First-principles data

Na4CuPdF8 [P-1] (+0.8% biaxial strain in the (100) plane) was studied in DFT-HSE06, where its theoretical band-gap energy equals 3.42 eV.
rhombohedral barium metatitanate was studied in DFT-PBEsol, where its theoretical band-gap energy equals 2.56 eV. In experiments on BaTiO3 (P4mm), the band gap is 3.3 eV (n-type).
Within HSE06@PBE, galena (lead monosulfide) [No. 225] (biaxial ε∥ = +1%, (001) plane) is found to have a theoretical band-gap energy of 0.92 eV. Experiment gives unstrained PbS (cubic, Fm-3m) a band gap of 0.41 eV (298 K).
Al₃NP₂ [No. 156] (biaxial ε∥ = +3%, (0001) plane) was studied in GW (G0W0@PBEsol), where its theoretical band-gap energy equals 0.97 eV.
TaNbW2C4 [P2/m] was studied in DFT-r2SCAN, where its theoretical band-gap energy equals 0.00 eV.
Ga₅InN₆ [No. 8] (biaxial ε∥ = +1%, (001) plane) was studied in HSE06@PBE, where its theoretical band-gap energy equals 2.15 eV.
ordered Ge₀.₂₅Si₀.₇₅O₂ [No. 12] (biaxial ε∥ = +2%, (010) plane) was studied in HSE06@PBE, where its theoretical band-gap energy equals 5.82 eV.
VCaBaO₄ [No. 107] was studied in DFT (LDA), where its theoretical band-gap energy equals 0.00 eV.
Within optB88-vdW, Ru₂LaNaO₆ [No. 121] (biaxial ε∥ = +1.6%, (001) plane) is found to have a theoretical band-gap energy of 0.00 eV.
Within rVV10, L12 ZnPt₃ [No. 221] is found to have a theoretical band-gap energy of 0.00 eV.
Within r²SCAN+D4, RbKCa2F6 [Fm-3m] (+3% uniaxial strain along [001]) is found to have a theoretical band-gap energy of 7.10 eV.
WMo3S4Se4 [Cm] was studied in DFT (LDA), where its theoretical band-gap energy equals 0.72 eV.